Computed values

Calculations on one monolayer of SnSiTe2 in the SnS structure type, oriented with Si,Te above and Sn,Te below (uniform polarization reversal at fixed lattice, at the transition state) with r2SCAN+rVV10 (remark: not checked against measurements) yield a min. Sn-Te bond length (Sn CN 5) of 2.86 angstrom, a largest Sn-Te separation within the 5-atom coordination shell of Sn of 3.26 angstrom, a min. Si-Te bond length (Si CN 5) of 2.63 angstrom and a largest Si-Te separation within the 5-atom coordination shell of Si of 3.48 angstrom.